| compound | symmetry | system | theory | remark | result | measured |
|---|---|---|---|---|---|---|
| CdCl2-type CdBr$_2$ | - | +1.5% uniaxial strain along [11-20] | PBE+D3(BJ) | - | mean electron mass 0.27 electron masses | - |
| fluorite-type CoSi2 | Fm-3m | - | DFT (r2SCAN) | - | density of states within about 0.2 eV of the Fermi level 0.321 states/eV per atom; mean Fermi velocity 7.906 10⁵ m/s; Drude plasma energy (mean over directions) 6.593 eV; resistivity times mean free path, ρλ (mean over directions) 9.235 10⁻¹⁶ Ω m² | plasma energy = 5.8 eV (optical) |
| Ca1 Sn1 | Cmcm, no. 63 | - | DFT (PBEsol) | - | energy of formation -0.71 eV per atom | formation enthalpy = -38 kcal/mol (298 K) |
| YScGa2N4 | P4mm | - | DFT (r2SCAN) | doubtful | mean electron mass 0.33 electron masses | - |
| villiaumite (NaF) | - | +2% uniaxial strain along [111], other dimensions held | DFT (PBEsol) | - | mean distance to the nearest neighbour 2.338 Å; shortest distance from Na to its first shell of neighbours 2.338 Å; longest distance from Na to its first shell of neighbours 2.338 Å | - |
| NiAs-type SnCu | P63/mmc | - | DFT (PBEsol) | - | lattice constant a 4.118 Å; lattice constant c 4.981 Å; density 8.276 g/cm³; mean distance to the nearest neighbour 2.587 Å; shortest distance from Sn to its first shell of neighbours 2.684 Å; longest distance from Sn to its first shell of neighbours 2.684 Å | a = 4.198, c = 5.096 Å (NiAs type) |
| Ir1 Ru3 | P$\bar{6}$m2, no. 187 | - | MACE-MPA-0 (machine-learned potential) | - | volume 14.0 Å³ per atom | - |
| Sn2GeSi | P-4m2 | +2.4% biaxial strain in the (001) plane | GFN1-xTB (tight binding) | - | energy relative to the unstrained cell 7.019 meV/atom; mean in-plane stress, positive in tension 1.672 GPa | - |
| N1 Ta1 W1 | P3m1, no. 156 | - | DFT (r2SCAN) | - | resistivity times mean free path, ρλ (mean over directions) 6.478 10⁻¹⁶ Ω m²; resistivity times mean free path, ρλ (in the basal plane) 7.035 10⁻¹⁶ Ω m²; resistivity times mean free path, ρλ (along c) 5.592 10⁻¹⁶ Ω m²; Poisson's ratio (Hill average) 0.421; longitudinal speed of sound in a polycrystal 4.861 km/s; transverse speed of sound in a polycrystal 1.796 km/s | - |
| Ta1 W3 | Pm$\bar{3}$m, no. 221 | - | MACE-MPA-0 (machine-learned potential) | - | volume 17.3 Å³ per atom | - |
| Ag1 Ca1 | P4/mmm, no. 123 | - | DFT (PBEsol) | - | bulk modulus 43 GPa | - |
| antiperovskite La$_3$AlN | - | - | DFT (r2SCAN) | - | energy of formation -0.89 eV per atom | - |
| F2 Ti1 | Fm$\bar{3}$m, no. 225 | - | PET-OMat-S (machine-learned potential) | - | lowest optical phonon at the zone centre (negative if imaginary) 283.3 cm⁻¹ | - |
| rock-salt PbSe | - | - | DFT (PBE) | - | Poisson's ratio (Hill average) 0.256; longitudinal speed of sound in a polycrystal 3.247 km/s; transverse speed of sound in a polycrystal 1.860 km/s; elastic Debye temperature 198.1 K | Poisson's ratio = 0.27 (polycrystal, PECS sintered), longitudinal speed of sound = 3200 m/s (300 K, ultrasonic pulse-echo), transverse speed of sound = 1760 m/s (NaCl type), Debye temperature = 156 K (0 K) |
| C1 N1 Zr2 | P4/mmm, no. 123 | - | r2SCAN+rVV10 | - | density of states within about 0.4 eV of the Fermi level 0.236 states/eV per atom | - |
| ordered Mg$_{0.5}$Zn$_{0.5}$Se | R$\bar{3}$m, no. 166 | -1.2% uniaxial strain along [0001] | HSE06@PBE | - | calculated smallest direct gap 1.499 eV | - |